Calculated properties

| Formula | Method | Remark | per-path rate constant for hopping in the lowest-barrier direction at 25 °C [s⁻¹] | per-path rate constant for hopping in the lowest-barrier direction at 100 °C [s⁻¹] | per-path rate constant for hopping in the lowest-barrier direction at 250 °C [s⁻¹] | per-path rate constant for hopping in the lowest-barrier direction at 400 °C [s⁻¹] |
|---|---|---|---|---|---|---|
| a single Au adatom on Rh(110) | transition-state theory on PBEsol | the same calculation in r2SCAN+rVV10 missed its lab check on barriers | 68 | 8300 | 2e+06 | 4.2e+07 |